Computed values

| Crystal | Case | Theory | Remark | Most negative segregation energy from an interstitial site in bulk CuAl2 (negative if segregation is favoured) [eV] |
|---|---|---|---|---|
| θ-CuAl2 (112)[1-10] symmetric tilt grain boundary containing interstitial N | 0.83 nm² per solute atom | RPBE | not checked against measurements | 0.01 |
| interstitial N at the coincidence interface of Al-terminated θ-CuAl2(001) with two sheets of graphene | one solute atom per 1.08 nm², matched at 3:20 surface cells, rotated by 15°, graphene strained by 3.5% and -0.4% | rev-vdW-DF2 | not checked against measurements; an idealized interface, with no sites tried inside the graphene | 0.20 |